First-principles data

Calculations on Al impurity in trimolybdenum silicide (Mo3Si) (Pm-3n) (element-rich limits at μi = μi(pure element) or where a vacancy formation energy reaches zero, other compounds neglected) with RPBE on r2SCAN geometries (remark: the same calculation in r2SCAN missed its lab check; this route is in doubt) yield an equilibrium activation energy of diffusion by Mo vacancies, from its most stable site (Mo-rich) of 5.83 eV and an equilibrium activation energy of diffusion by Mo vacancies, from its most stable site (Si-rich) of 3.79 eV.
With PBEsol on r2SCAN geometries, we obtain for Mg impurity in molybdenum mononitride (MoN) (Pnma) (element-rich limits at μi = μi(pure element) or where a vacancy formation energy reaches zero, other compounds neglected) (remark: the same calculation in r2SCAN missed its lab check; the perfect host can distort, which makes this less sure; this route is in doubt) an equilibrium activation energy of diffusion by Mo vacancies, from its most stable site (Mo-rich) of 4.01 eV and an equilibrium activation energy of diffusion by Mo vacancies, from its most stable site (N-rich) of 2.94 eV.
Calculations on La impurity in dimolybdenum carbide (Mo2C) (Pbcn) (element-rich limits at μi = μi(pure element) or where a vacancy formation energy reaches zero, other compounds neglected) with PBEsol on r2SCAN geometries (remark: the same calculation in r2SCAN missed its lab check) yield an equilibrium activation energy of diffusion by Mo vacancies, from its most stable site (Mo-rich) of 4.89 eV and an equilibrium activation energy of diffusion by Mo vacancies, from its most stable site (C-rich) of 4.59 eV.
Calculations on dissolved Pt in Mo3Al (Pm-3n) (rich limits set by the pure elements or spontaneous vacancies, ignoring other compounds) with DFT (r2SCAN) (remark: this method missed its lab check; this route is in doubt) yield an equilibrium activation energy of diffusion by Mo vacancies, from its most stable site (Mo-rich) of 6.46 eV and an equilibrium activation energy of diffusion by Mo vacancies, from its most stable site (Al-rich) of 5.50 eV.